[r2SCAN+rVV10] Ba6WO6F6 (space group R-3, No. 148), (0001) face: E_vac − E_VBM = 5.13 eV
[r2SCAN+rVV10] cadmium beryllium telluride CdBe4Te5 (space group Imm2, No. 44), (100) face: E_vac − E_VBM = 5.56 eV
[r²SCAN] Ra2P2S6 (space group P21/c), (110) surface: E_vac − E_VBM = 5.70 eV
[r²SCAN] Ga4As2O9 (space group Pmc2_1, No. 26), (010) face: E_vac − E_VBM = 6.65 eV
[r²SCAN] Zn2GaO2(BO3) (space group Pbam, No. 55), (001) face: E_vac − E_VBM = 6.15 eV
[r2SCAN+U+rVV10] Cu5O5N (space group P-1, No. 2), (001) face: E_vac − E_VBM = 4.94 eV
[r²SCAN] Ca12Hf5GeO24 (space group P2/m, No. 10), (13-1) face: E_vac − E_VBM = 4.98 eV
[r2SCAN+D4] alpha-VTeO4, (100) face: E_vac − E_VBM = 5.95 eV
[r2SCAN+rVV10] calcium ruthenium oxide CaRuO4 (space group Pbcn, No. 60), (111) face: E_vac − E_VBM = 5.88 eV
[r²SCAN] lithium zirconium nitride LiZr2N3 (space group P-3m1, No. 164), (0001) face: E_vac − E_VBM = 3.55 eV
[r2SCAN+rVV10] NaLiBi2Te2Se2 (space group R-3m, No. 166), (0001) face: E_vac − E_VBM = 4.75 eV
[r²SCAN] Na4MgAl2GeO8 (space group Pc), (010) surface: E_vac − E_VBM = 5.45 eV
[r2SCAN+rVV10] Na2CuIn3Hf3S12 (space group P-1), (001) surface: E_vac − E_VBM = 6.32 eV
[r2SCAN+rVV10] PbS2 (space group I4/mcm), (112) surface: E_vac − E_VBM = 4.30 eV
[r2SCAN+rVV10] RuTeSe (space group P2_13, No. 198), (100) face: E_vac − E_VBM = 5.13 eV
[r2SCAN+rVV10] PbNbO3F (space group P2_1/c, No. 14), (100) face: E_vac − E_VBM = 7.39 eV